First-principles data

Ba3ThSe7 (Imm2)
functional: GGA-PBEsol
a-axis length: 5.771 Å
lattice parameter b: 12.373 Å
lattice parameter c: 9.427 Å